According to r²SCAN-D4//ωB97X-D3(BJ), gaseous SiHCl (name: chlorosilylene) has an adiabatic ionization energy of 8.89 eV.
According to r²SCAN with semicore states, a Ga atom (bonded to 4 O at 1.81 to 1.88 Å) in amorphous phase of In-Ga-Zn-O with 10:1:1 cation stoichiometry (pristine, quenched model 1) (remark: such values missed their lab check; a learned potential made the glass; the sign means little, as η is near 1) has a ⁷¹Ga quadrupolar coupling constant C_Q of 16.2 MHz.
According to ωB97M-V//r²SCAN+rVV10, the reaction Mo(CO)6 → Mo(CO)5* + CO at a full inhibitor layer of 2,2,6,6-tetramethyl-3,5-heptanedione (enol) (bound by Hthd + OH* → C11H19O2* + H2O; 1.4 per nm²) on amorphous SiO2 with 4.1×10¹⁴ OH/cm² (cell footprint 1.45 nm²) (remark: not checked against measurements; an unconfirmed saddle; one patch of a glass that a learned potential made; the reference layer relaxed to a lower form; the slab has a lower form) has a saddle-point energy relative to the isolated reactants of 0.96 eV, a reaction barrier from the adsorbed state of 1.61 eV and an increase in TS energy caused by the inhibitor, relative to the uninhibited surface, each at its best site of 0.75 eV.
According to r2SCAN meta-GGA, an oxygen vacancy in an O-excess (5.6 nm⁻²) stack of monoclinic HfO2(010) between Mo(110) electrodes (in monoclinic HfO2, 4.5 Å from the outermost electrode layer at interface 1, site with 3 Hf nearest neighbours, areal density 9.4×10¹³ cm⁻²) (remark: one site in one model; not checked against measurements) has a formation energy at the Fermi energy of the electrode, using the O2 molecule as the chemical potential reference of 6.59 eV, an E_scav(O), this site → interstitial in the electrode interior (negative = exothermic) of 5.74 eV and a segregation energy of this site's O to the nearer interface (negative = segregation favored) of 2.69 eV.